Calculated properties

crystal, symmetry, theory, remark, heat of formation [eV per atom]
Li₃Mg₃Ag₂, Amm2, r2SCAN, doubtful: it includes the strain energy of another functional's geometry, -0.14
PtNi3Pd2Si2, Pm, PBEsol, doubtful: it includes the strain energy of another functional's geometry, -0.50